Computed values

Fe₂Zn(101̄1) slab (P3̄m1) / r2SCAN+rVV10 / work function: 4.01 eV